{"compound": "GdMgAlSiN4", "space_group": "I-4", "system": "(101) surface", "method": "DFT-r2SCAN", "remark": "may be polar", "surface energy [J/m2]": 2.13}
{"compound": "AgNaSnTe2(110) surface", "space_group": "P4/nmm", "method": "r2SCAN+rVV10", "remark": "perhaps lowered by a distortion", "surface energy [J/m2]": 0.40}
{"compound": "Ag3In2Mn(20-1) surface", "space_group": "Pm", "method": "DFT-r2SCAN", "surface energy [J/m2]": 0.71}
{"compound": "Li6CuAl2", "space_group": "R-3m", "system": "(11-23) surface", "method": "DFT-r2SCAN", "surface energy [J/m2]": 0.77}
{"compound": "Ti7Si3N9", "space_group": "P3m1", "system": "(0001) surface", "method": "DFT-r2SCAN", "surface energy [J/m2]": 0.06}
{"compound": "As2Nb3S2(0001) surface", "space_group": "P63/mmc", "method": "DFT-r2SCAN", "surface energy [J/m2]": 0.07}
{"compound": "LaNiSi(201) surface", "space_group": "P213", "system": "spin polarization neglected", "method": "DFT-r2SCAN", "surface energy [J/m2]": 1.20}
{"compound": "Ag2MgPbS4(112) surface", "space_group": "I-4", "method": "DFT-r2SCAN", "surface energy [J/m2]": 0.40}
{"compound": "CHgTa2(10-10) surface", "space_group": "P63/mmc", "method": "r2SCAN+rVV10", "surface energy [J/m2]": 2.41}
{"compound": "Mg11Zn4TiS16", "space_group": "P1", "system": "(001) surface", "method": "DFT-r2SCAN", "surface energy [J/m2]": 0.60}
{"compound": "Ge2O7Tb2(211) surface", "space_group": "Fd-3m", "method": "DFT-r2SCAN", "surface energy [J/m2]": 1.92}
{"compound": "LaNi2Rh3(21-32) surface", "space_group": "P6/mmm", "system": "spin polarization neglected", "method": "DFT-r2SCAN", "surface energy [J/m2]": 2.01}
{"compound": "AlGeW(0001) surface", "space_group": "P3212", "method": "DFT-r2SCAN", "surface energy [J/m2]": 2.04}
{"compound": "CSi(111) surface", "space_group": "Pa-3", "method": "DFT-r2SCAN", "remark": "may be polar", "surface energy [J/m2]": 1.99, "experimental value": "CSi (hexagonal, P63mc): mean surface energy 3 J/m²"}
{"compound": "Al2In2Pd7Pt(100) surface", "space_group": "Pm", "method": "DFT-r2SCAN", "surface energy [J/m2]": 1.47}
{"compound": "Li2Se2Zn(100) surface", "space_group": "P-4m2", "method": "r2SCAN+rVV10", "remark": "may be polar", "surface energy [J/m2]": 0.58}